Crystal	Space group	Case	Method	Remark	Result
reaction Co(Me-amd)2* → Co(CH3NC(CH2)NCH3)(Me-amd)* + H* on Si-terminated CoSi2(111)	-	Me-amd: N,N'-dimethylacetamidinate	optB88-vdW//rev-vdW-DF2	the same calculation in rev-vdW-DF2 missed its lab check	E$_{a}$ from the adsorbed reactant 0.81 eV; transition-state energy referenced to the vapor-phase reactant -3.28 eV
the gas-phase reaction Ir(EtCp)(chd) → Ir(EtCp) + chd	-	chd: 1,3-cyclohexadiene	ωB97M(2)//PBE0-D3(BJ)	not checked against measurements	ΔH$_{diss}$(298 K) of the bond 497.0 kJ mol⁻¹
freestanding HfO$_{2}$ membrane with (101) faces and 8 cation layers, derived from the polar oIII polymorph (Pca2_1)	-	c as polar axis, positive polar surface decorated with F⁻ and negative one with H⁺, areal density 1 per 36 Å² each	r2SCAN+rVV10	not checked against measurements; sensitive to the arrangement of H; the k-mesh can miss a band edge	ionization potential (IP) on the positive-polarization side 6.95 eV; VBM depth below the vacuum level of the negative polar face 6.06 eV; E$_{vac}$ − E$_{CBM}$ at the positive polar face 2.52 eV; χ (P⁻ surface) 1.63 eV; calculated band gap (counting any surface states) 4.43 eV
aqueous equilibrium [SbCl(OH)2] + Cl⁻ + H⁺ ⇌ [SbCl2(OH)(H2O)]	-	-	ωB97M-V/C-PCM//B3LYP-D4 with no outer waters and a literature proton hydration energy	not checked against measurements, and ωB97M-V/SMD's mean absolute error on binding constants is 8.1 log units	log_10 K (25 °C) 2.4
a random fcc Au0.75Pt0.25 alloy	-	-	DFT-r2SCAN	-	⟨q$_{Bader}$(Au)⟩ 0.03 e; ⟨q$_{Bader}$(Pt)⟩ -0.08 e
amorphous oxide with a metal composition of In:Ga:Zn = 5:1:3	-	O atom (neighbours Zn at 2.11 Å (which has 4 O), In at 2.12 Å (5 O), Zn at 2.20 Å (5 O), In at 2.32 Å (5 O); 2.54 Å from the defect) at an O vacancy (charge +2; the missing O was bonded to 3 In; nearest metals In at 2.3 Å, In at 2.6 Å, In at 2.6 Å, Zn at 2.9 Å and In at 2.9 Å)	LAK on r2SCAN geometries	such values missed their lab check; a learned potential made the glass	C_Q (e²qQ/h) of ¹⁷O -1.64 MHz; electric field gradient asymmetry parameter 0.22
SiC	P63mc	recoiling Si atom, 4H polytype, on one of the polytype's inequivalent sites, bonded to 4 C, 192-atom cell at 0 K, kicked along [0 1 -1 0.21], 68° from pointing at a bonded neighbour, on a line that passes 1.7 Å from the Si atom 2.6 Å ahead, one trajectory after a recoil of 24.8 eV	r2SCAN molecular dynamics	-	elapsed time t at peak PE 48.3 fs; PKA displacement at the potential energy maximum 3.02 Å; minimum C–C distance reached in the cell 2.64 Å; d$_{min}$(C–Si) reached in the cell 1.62 Å; minimum Si–Si distance reached in the cell 1.96 Å
sublimation 1/2 Ti2(C10H15N)2(NMe2)4(s) → TiC14H27N3(g) (C10H15N has SMILES [N-2]C12CC3CC(CC(C3)C1)C2)	-	molecular solid crystallizing in P21/c, primitive cell containing 2 formula units	rev-vdW-DF2	this method missed its lab check on differences between like compounds; this functional's sublimation energies depend on the pseudopotentials	magnitude of the static lattice energy (vibrations neglected) 290.1 kJ mol⁻¹; molar enthalpy of sublimation at T = 298 K, taken as the electronic sublimation energy minus 2RT 285.1 kJ mol⁻¹
underdense amorphous InGaZnO$_{4}$ of density 5.53 g/cm³	-	In atom (with a share of the trapped electrons; neighbours O at 2.07, 2.28, 2.29 and 2.37 Å; nearest metal Zn at 2.73 Å; 2.83 Å from the defect) at interstitial H (charge -1; as a hydroxyl; nearest metals Zn at 2.4 Å, Ga at 2.4 Å, Ga at 2.5 Å, Ga at 2.6 Å and In at 2.7 Å)	DFT-r2SCAN	such values missed their lab check, which had only other elements; a learned potential made the glass; metals trap two of the electrons, and in HSE06 such forms are almost never as stable as charge +1; includes a lasting rearrangement of the glass	quadrupole coupling constant C_Q of ¹¹⁵In -341 MHz; electric field gradient asymmetry parameter 0.23
In-Ga-O in the amorphous phase (In:Ga at. ratio 1:1)	-	In atom (neighbours O at 2.05, 2.14, 2.16, 2.19, 2.22 and 2.24 Å; nearest metal Ga at 2.91 Å; 3.42 Å from the defect) at an O vacancy (charge +2; the missing O was bonded to 1 In and 2 Ga; nearest metals Ga at 1.8 Å, In at 2.3 Å, Ga at 2.7 Å, Ga at 2.8 Å and In at 3.2 Å)	LAK on r2SCAN geometries	such values missed their lab check, which had only other elements; a learned potential made the glass; includes a lasting rearrangement of the glass	quadrupole coupling constant C_Q of ¹¹⁵In -211 MHz; electric field gradient asymmetry parameter 0.61
bare W(110)	-	C atom (bonded to O and Mo; one of 3 alike) of intact adsorbed Mo(CO)6, coverage 0.88 per nm²	RPBE ΔSCF on r2SCAN+rVV10 geometries	its lab check passed, but had no case like this; at best metastable, as a reacted form is lower	C 1s core-level binding energy (CLBE, Fermi-level reference, aligned to one measured peak) 285.85 eV
elementary step cyclo[CCCH$_{2}$CHCCHCHCH$_{2}$]* → cyclo[CCCH$_{2}$CHCCCHCH$_{2}$]* + H* on the Rh(211) surface	-	-	RPBE//rev-vdW-DF2	-	E$_{a}$ from the adsorbed reactant 0.29 eV